First-principles data

C2H4S2 [Pna21, #33], [010]–[100] shear strain: +1.5%; B3LYP (remark: doubtful: the cell may not be fully relaxed); theoretical band gap: 3.53 eV
SrNi3O4 [Cmmm]; PBEsol+DMFT; theoretical band gap: 1.70 eV